At the r2SCAN meta-GGA level, monoclinic Y8Pd2Pt in C2/m shows a field gradient Vzz (Pt) of -6.12 ×10²¹ V/m² and a field gradient's asymmetry (Pt) of 0.97.
At the HSE06 + spin-orbit coupling level, hexagonal AlTe in P6_3/mmc shows a undoped Seebeck coefficient (900 K) of -48 μV/K.
According to r2SCAN meta-GGA, Ce3RhPt2InPb2 in Amm2 has a quadrupole coupling size (In) of 47.3 MHz, a highest NQR line (In) of 7.66 MHz, a field gradient Vzz (Pb) of 12.6 ×10²¹ V/m² and a field gradient's asymmetry (Pb) of 0.48.
At the r²SCAN with HSE06 band edges level, La on Ba's site in BaZn2(AsO4)2 in P21/c (in the growth that favours it most) shows a formation energy with Fermi level at valence band top (charge +1) of -2.15 eV and a formation energy with Fermi level at valence band top (charge -1) of 5.96 eV.
According to DD-RSH-CAM, a Bi vacancy defect (VBi) in tetragonal Al2BiSb in I-42d has a transition level above valence band (+1/-1) of 0.55 eV, a transition level below conduction band (+1/-1) of 0.80 eV, a transition level above valence band (-1/-2) of 0.77 eV, a transition level below conduction band (-1/-2) of 0.58 eV, a transition level above valence band (-2/-3) of 0.82 eV and a transition level below conduction band (-2/-3) of 0.52 eV.
At the HSE06 with a spin-orbit shift level, WSe2/BiTeI bilayer (remark: unreliable, as it has next to no gap) shows a computed lower sheet's gap of 0.974 eV and a computed upper sheet's gap of 1.720 eV.
At the G0W0 from PBE level, orthorhombic La3CuO2S3 in Pnma (single point on the r2SCAN geometry) shows a computed band gap of 2.0 eV.
At the r2SCAN meta-GGA level, orthorhombic TiPt2Zn in Pmmn shows a field gradient Vzz (Pt) of 6.98 ×10²¹ V/m² and a field gradient's asymmetry (Pt) of 0.50.
According to HSE06 hybrid DFT, cubic Ra2LuAsO6 in Fm-3m has a computed band gap with spin-orbit coupling of 4.41 eV and a computed least direct gap with spin-orbit coupling of 4.43 eV.
According to r2SCAN meta-GGA, CaIrGe in Pnma has a field gradient Vzz (Ir) of -5.89 ×10²¹ V/m² and a field gradient's asymmetry (Ir) of 0.82.
At the r2SCAN meta-GGA level, the Mössbauer hyperfine parameters of 197Au in orthorhombic Ba5RhAu2 in Pbam shows a quadrupole splitting (Au) of -1.19 mm/s, a field gradient Vzz (Au) of -11.0 ×10²¹ V/m² and a field gradient's asymmetry (Au) of 0.38.
According to r²SCAN + spin-orbit coupling, FeGe in Pnma has an orbital moments (spins along b, Fe) of 0.073 μB and an orbital moments (spins along c, Fe) of 0.065 μB.